{"formula": "O vacancy with added H near the interface of monoclinic HfO2(001) on amorphous SiO2", "case": "0.6 Å deep in a-SiO2, measured from interface 1", "xc": "DFT-r2SCAN", "remark": "one site in one model; a metastable level in HSE06; the same calculation in HSE06 missed its lab check", "ε(+1/0) − E_VBM (monoclinic HfO2) [eV]": 4.30}